- atomic O adsorbed on Mo(110) precovered with 1.1 C6H6 per nm², 1.75 nm² cell: rev-vdW-DF2 net Bader charge on the adsorbate -1.10 e, work function change on adsorption 0.01 eV, highest harmonic wavenumber of the adsorbate 482 cm-1
- reaction Ta(N(CH3)2)2* → Ta(N(CH3)2)* + N(CH3)2* on Si-terminated TaSi2(10-12): rev-vdW-DF2 (remark: this method puts whole depositions too far uphill) reaction energy (each species adsorbed separately) -0.07 eV
- C40 Si2V in P6_222: RPBE + Boltzmann transport (remark: the same calculation in r2SCAN missed its lab check) phonon-limited resistivity at 295 K (along a) 67.5 μΩ cm, phonon-limited resistivity at 295 K (along c) 36.0 μΩ cm, phonon-limited resistivity at 295 K (averaged over directions) 52.3 μΩ cm
- aqueous reaction of water with the InN model cluster In(OH)2(H2O)-NHIn(OH)2(H2O) that breaks the In–N bond, hydrolysis in pure H₂O, 3 explicit waters in addition to the reactants: ωB97M-V/SMD//B3LYP-D4 (remark: this method missed its lab check; the change with temperature is unreliable; the metal has fewer neighbors than in many solids, so may react far more easily than its film; the metal may hold too few waters; ωB97M-V's barriers on metals are below measured ones; forms with a further bridge, which can be much lower, were left out) Gibbs energy barrier at 80 °C (largest rise from the reactants or any minimum reached first) 58.6 kJ/mol, log10 of the Eyring rate per bond in s⁻¹ (80 °C, in pure water) 4.2, Gibbs energy barrier at 160 °C (largest rise from the reactants or any minimum reached first) 59.1 kJ/mol, log10 of the Eyring rate per bond in s⁻¹ (160 °C, in pure water) 5.8
- amorphous InGaZnO_x (In/Ga/Zn molar ratio 1/3/2), O atom (bonded to 1 In, 2 Ga and 1 Zn; 3.59 Å from the defect) at an O vacancy (charge 0; the missing O was bonded to 1 In, 1 Ga and 1 Zn; nearest metals Zn at 1.7 Å, In at 2.0 Å, Ga at 2.6 Å, Zn at 3.2 Å and Ga at 3.6 Å): HSE06 on r2SCAN geometries (remark: such values missed their lab check; a learned potential made the glass) quadrupole coupling C_Q of ¹⁷O 2.60 MHz
- clean Si-Co-Si trilayer-terminated CoSi2(111), surface Co atom (bonded to 7 Si, and to N of the adsorbate; 0.6 Å below the adsorbate-free surface's top heavy atom) beside intact adsorbed Co(CO)3(NO), adsorbed at a surface density of 0.91 × 10¹⁴ per cm²: RPBE ΔSCF on r2SCAN+rVV10 geometries (remark: its lab check passed, but had no case like this; its calibration, in a metal, may not carry over; at best metastable, as a reacted form is lower) core-level Co 2p3/2 binding energy (from the Fermi level, calibrated to one measured line) 778.62 eV
- pristine (0001) facet of Ru, ordered monolayer of the thiol C11H22S (R-SH → RS* + ½ H2, R = undec-10-enyl), coverage 5.29 molecules nm⁻², 1 per surface cell: BEEF-vdW on rev-vdW-DF2 geometries (remark: this kind of calculation missed its lab check; such changes were mostly too negative) change in work function on coating -1.86 eV
- vacant O site near the boundary between non-crystalline HfO2 and non-crystalline SiO2, interface 1, depth 2.7 Å into a-HfO2, 3 hafnium neighbors: TASK (remark: one site in one model; includes a wider rearrangement of the stack; not converged with the cell's size; a lower structure may be missing; the same calculation in HSE06 missed its lab check) effective correlation energy U (charge +1) 0.06 eV
- Co2Si2Y in I4/mmm: r2SCAN + Boltzmann transport (remark: this method missed its lab check) phonon-limited resistivity at 673 K (along a) 42.5 μΩ cm, phonon-limited resistivity at 673 K (along c) 20.3 μΩ cm, phonon-limited resistivity at 673 K (averaged over directions) 31.2 μΩ cm
- a-C:H with 36 at.% H (modeled as C96H54), reaction C=C + H2O → C(OH)-CH of one molecule with one C=C bond, at one 1.34 Å bond picked for a low transition state, with the attacked C bonded to 3 C, and the double bond's other C to 1 H and 2 C at angles of 116° and 128° to the bond, at the transition state: r2SCAN+rVV10 (remark: the glass is a bond-switching model) Bader charge of the attacked C -0.03 e, Bader charge of the double bond's other C -0.10 e, Bader charge of the molecule's O -1.17 e, Bader charge of the transferred H 0.36 e
- untwisted double-layer MoSe2 with staggered AbA BcB stacking order, at 1 GPa vertical pressure, sites listed from the bottom up, capitals for anions: r2SCAN+rVV10 (remark: not checked against measurements) valence band maximum relative to the vacuum above (at Γ) -5.317 eV, share of the valence band maximum on layer 1 from the bottom 47 %, share of the valence band maximum on layer 2 from the bottom 53 %, conduction band minimum relative to the vacuum above (at K) -4.071 eV, share of the conduction band minimum on layer 1 from the bottom 100 %, share of the conduction band minimum on layer 2 from the bottom 0.00 %
- α-Al2O3 in R-3c, Os on Al's site, net spin 1 μB at charge 0 and 0 μB at charge -1: DD-r2SCAN (remark: such barriers missed their lab check, and real ones can be far lower) classical capture barrier from the configuration-coordinate curves (electron capture at charge 0) 2.20 eV, Marcus capture barrier (electron capture at charge 0) 1.88 eV